DFT results

Crystal, Space group, Functional, Calculated band gap Eg [eV]
CaGeSe₂, "P4/mmm, no. 123", DFT-HSE06, 0.79